{"compound": "CH2N(ads) → HCN(ads) + H(ads) on the Mo(111) surface", "method": "harmonic transition-state theory on rev-vdW-DF2", "remark": "this method missed its lab check on barriers", "log10(kf/s⁻¹) at 200 °C": 9.5, "log10(kf/s⁻¹) at 300 °C": 10.1, "log10(kf/s⁻¹) at 400 °C": 10.6, "log10(k_rev/s⁻¹) at 300 °C, per site at unit coverages": 4.5}
{"compound": "step from cyclo[CCHCHCHCHCH]* and O* (initial state) to cyclo[CCHCHCCHCH]* and OH* (final state) on the W(110) facet", "method": "harmonic transition-state theory on r²SCAN+rVV10//rev-vdW-DF2", "remark": "the same calculation in rev-vdW-DF2 missed its lab check on barriers", "log₁₀(k1/s⁻¹), forward step, per site with θ = 1 for each adsorbed reactant, T = 200 °C": -2.9, "log₁₀(k1/s⁻¹), forward step, per site with θ = 1 for each adsorbed reactant, T = 300 °C": -0.2, "log₁₀(k1/s⁻¹), forward step, per site with θ = 1 for each adsorbed reactant, T = 400 °C": 1.7, "log10(k_rev/s⁻¹) at 300 °C, per site at unit coverages": 9.5}
{"compound": "SiF2(ads) → SiF(ads) + F(ads) on Si-terminated PtSi(011) (axes b < a < c)", "method": "harmonic transition-state theory on rev-vdW-DF2", "remark": "this method missed its lab check on barriers", "log10(kf/s⁻¹) at 200 °C": 5.3, "log10(kf/s⁻¹) at 300 °C": 6.5, "log10(kf/s⁻¹) at 400 °C": 7.4, "log10(k_rev/s⁻¹) at 300 °C, per site at unit coverages": 4.1, "log10 of the probability of reaction per surface impingement from the gas at 300 °C": 0.0}
{"compound": "ZnCl_ads + H_ads → Zn_ads + HCl_ads on the (111) surface of rhodium", "method": "harmonic transition-state theory on RPBE//rev-vdW-DF2", "remark": "no saddle, and the path may rise further", "log₁₀(k1/s⁻¹), forward step, per site with θ = 1 for each adsorbed reactant, T = 200 °C": -2.9, "log₁₀(k1/s⁻¹), forward step, per site with θ = 1 for each adsorbed reactant, T = 300 °C": 0.1, "log₁₀(k1/s⁻¹), forward step, per site with θ = 1 for each adsorbed reactant, T = 400 °C": 2.1, "log10(k_rev/s⁻¹) at 300 °C, per site at unit coverages": 13.0}